Formula & Space group & System & Functional & Remark & Result \\
\hline
zinc-blende MgSe & F-43m & Sn substituting for Mg, 1 in 27 & optB88-vdW & doubtful: it includes the strain energy of another functional's geometry & substitution energy E$_{sub}$ 2.8 eV \\
CoCu$_{2}$Ni (11-20) surface & P3m1 & 3.7 Å slab & DFT-PBEsol & - & calculated E$_{g}$ 0.0 eV \\
rhombohedral CaO$_{4}$U & - & neutral uranium-site vacancy ($\mathrm{V_{U}}$), simulation box of 24 atoms & PBEsol+SOC & doubtful: the moment doesn't fit the electron count, so bands are partly filled on this k-mesh & calculated largest energy gap near the Fermi level 0.906 eV; calculated gap between the highest occupied and lowest unoccupied levels 0.000 eV \\
Au$_{4}$Mg$_{4}$Sr$_{3}$ & Immm & - & r2SCAN+SOC & - & density of states within about 0.4 eV of the Fermi energy 0.453 states/eV per atom \\
W2S3Te & - & sheet & r2SCAN+rVV10 & doubtful & ionization potential 6.0 eV \\
In6GaP7 & R3 & - & DFT-HSE06 & - & calculated largest energy gap near the Fermi level 1.508 eV; calculated gap between the highest occupied and lowest unoccupied levels 1.508 eV \\
AuGa$_{2}$Pt$_{2}$ & P4/mbm & - & DFT (LDA) & doubtful: it includes the strain energy of another functional's geometry & heat of formation -0.5 eV per atom \\
Sc5Hf3N8 & R-3m & B substituting for N (next to 3 Hf and 3 Sc), 1 in 16 & HSE03 & - & density of states within about 0.4 eV of the Fermi energy 0.144 states/eV per atom \\
SrMgAl4 & P6/mmm & (10-10) surface, 8.0 Å film & HSEsol & - & work function Φ 4.4 eV \\
cobalt digermanide (CoGe$_{2}$) & Fm-3m & - & DFT-PBEsol & - & volume per atom 15 Å³ per atom \\
AlHfPt & P-62m & - & r2SCAN+SOC & - & density of states within about 0.2 eV of the Fermi energy 0.368 states/eV per atom \\
As$_{4}$HfTi$_{4}$Zr$_{3}$ & Amm2 & - & PET-OMAD-S (machine-learned potential) & - & heat of formation -1.0 eV per atom \\